Calculated properties

As measured, AlAsO4 (alarsite, P3121) has a density of 3.32 g/cm³.
Q: What does r2SCAN give for AlAsO4 [C2221]?
A: The convex hull distance ΔE_hull is 12 meV per atom, the cohesive energy is 5.13 eV atom⁻¹ and the ρ_calc is 3.03 g/cm^3.